formula & space group & functional & bulk modulus K [GPa] \\
\hline
RhAg4 & I4/m & PBEsol & 143 \\
Au3NbTe4 & P-43m & LDA & 35 \\
ScGeTe3 & P-31m & HSE06+D3(BJ) & 34 \\
Y2Fe4Si3Ge & Amm2 & PBEsol & 151 \\
Mn2AlIn3 & Fmmm & PBEsol & 85 \\
HfMoGe2 & Imm2 & PET-OMat-S (machine-learned potential) & 132 \\
Mn4Al4SiGe3 & I4mm & SevenNet-l3i5 (machine-learned potential) & 141 \\
L12 yttrium trialuminide & - & PET-OMAD-S (machine-learned potential) & 80 \\
TaTiW2 & Imm2 & MACE-MPA-0 (machine-learned potential) & 232 \\
WPtAg & P4/nmm & HSEsol & 215 \\
Eu3Sn2Se2Te3 & R3m & MACE-MPA-0 (machine-learned potential) & 39 \\
Ge2BiSbTe5 & R3m & rVV10 & 31 \\
V8SiGe3 & P422 & MACE-MPA-0 (machine-learned potential) & 145 \\
GaB4P4Sb & Imm2 & PBEsol & 132 \\
FeCd2Ag & P4/mmm & MACE-MPA-0 (machine-learned potential) & 82 \\
Rh2CuSi & P4/mmm & MACE-MPA-0 (machine-learned potential) & 205 \\
NbVO5 & Ama2 & HSE03 & 62 \\
Au2ZnSiTe4 & I-42m & PBEsol & 57 \\
Ca2SnSeS2 & C2 & PET-OMAD-S (machine-learned potential) & 56 \\
Ca6Pd2SbAu3 & Immm & HSE06 & 48 \\
NaLaIn2Cl6 & R3 & PBEsol & 16 \\
HfZr3 & Pmm2 & PBEsol & 103 \\
TiZr2MoN4 & P3m1 & PBEsol & 270 \\
MgCdHg2S4 & I-42m & PBEsol & 60 \\
Ga3AlAs2Sb2 & Pmm2 & LDA & 64 \\
Au3VTe4 & P-43m & PET-OMAD-S (machine-learned potential) & 24 \\
Li2HgSiS2Se2 & C2 & PET-OMat-S (machine-learned potential) & 36 \\
Y2RuSi & Amm2 & HSE06 & 90 \\
BaHgBiH & P4/nmm & PET-MAD-S 1.6 (machine-learned potential) & 32 \\
GaAl3P2Bi2 & R3m & PBEsol & 55 \\
In4GaPSb4 & R3m & r2SCAN & 48 \\
ZnInGaSe3Te & P1 & SevenNet-l3i5 (machine-learned potential) & 30 \\